{"formula": "lead dibromide", "sg": "Fm-3m", "xc": "PBEsol", "compression modulus [GPa]": 37}
{"formula": "CdGeO3 ilmenite", "sg": "R-3", "xc": "PBEsol", "compression modulus [GPa]": 166}
{"formula": "Sr", "sg": "Fm-3m", "xc": "PBEsol", "compression modulus [GPa]": 13, "experiment": "bulk modulus = 11.8 GPa (fcc, 293 K, adiabatic)"}
{"formula": "antiperovskite CInTi3", "sg": "Pm-3m", "xc": "PET-OMAD-S (machine-learned potential)", "compression modulus [GPa]": 147}
{"formula": "calcium zinc oxide CaZn3O4", "sg": "P-43m", "xc": "rigid-ion Morse (force field)", "compression modulus [GPa]": 124}
{"formula": "lanthanum ruthenium silicide LaRu2Si2", "sg": "Fmmm", "xc": "PBEsol", "compression modulus [GPa]": 138}
{"formula": "hafnium tungsten nitride HfWN2", "sg": "P-6m2", "xc": "r2SCAN", "compression modulus [GPa]": 315}
{"formula": "intermetallic MoCu2Al", "sg": "F-43m", "xc": "MACE-MPA-0 (machine-learned potential)", "compression modulus [GPa]": 162}
{"formula": "BrClRb2", "sg": "P4/mmm", "xc": "PBEsol", "compression modulus [GPa]": 15}
{"formula": "KTaO3", "sg": "Pm-3m", "xc": "PBEsol", "compression modulus [GPa]": 204, "experiment": "bulk modulus = 235 GPa (cubic perovskite, adiabatic)"}
{"formula": "sodium lithium sulfide Na7LiS4", "sg": "P-43m", "xc": "PET-OMAD-S (machine-learned potential)", "compression modulus [GPa]": 31}
{"formula": "B1 lanthanum monotelluride", "xc": "PBE", "compression modulus [GPa]": 55, "experiment": "bulk modulus = 60.6 GPa"}
{"formula": "intermetallic NbIr3", "sg": "Pm-3m", "xc": "PET-MAD-S 1.6 (machine-learned potential)", "compression modulus [GPa]": 270}
{"formula": "CNVW", "sg": "P3m1", "xc": "MACE-MPA-0 (machine-learned potential)", "compression modulus [GPa]": 343}
{"formula": "Ca2PI", "sg": "R-3m", "xc": "PET-OMAD-S (machine-learned potential)", "compression modulus [GPa]": 34}
{"formula": "BInN2", "sg": "P-4m2", "case": "-0.5% equibiaxial strain in (110)", "xc": "PBEsol", "compression modulus [GPa]": 225}
{"formula": "LiAsH6", "sg": "R-3", "xc": "PET-MAD-S 1.6+D3(BJ) (machine-learned potential)", "compression modulus [GPa]": 14}
{"formula": "intermetallic TaWTiRu", "sg": "F-43m", "case": "in the unit cell of TaWMoRu", "xc": "r2SCAN", "compression modulus [GPa]": 236}
{"formula": "CHf2P", "sg": "R3m", "xc": "SevenNet-0 (machine-learned potential)", "compression modulus [GPa]": 123}
{"formula": "nickel tin phosphide Ni3Sn2P2", "sg": "R-3m", "xc": "PBEsol", "compression modulus [GPa]": 118}
{"formula": "zinc germanium nitride", "sg": "R3m", "xc": "PET-OMAD-S (machine-learned potential)", "compression modulus [GPa]": 158}
{"formula": "mercury zinc sulfide HgZn2S3", "sg": "I-4m2", "xc": "Stillinger-Weber (force field)", "compression modulus [GPa]": 77}
{"formula": "Janus SSeSn", "sg": "P3m1", "case": "+2% equibiaxial strain in (0001)", "xc": "PBE+D3(BJ)", "compression modulus [GPa]": 33}
{"formula": "zinc-blende gallium(III) arsenide", "xc": "PET-OMAD-S (machine-learned potential)", "compression modulus [GPa]": 64, "experiment": "bulk modulus = 75.4 GPa (single crystal, 298 K, from single-crystal elastic constants)"}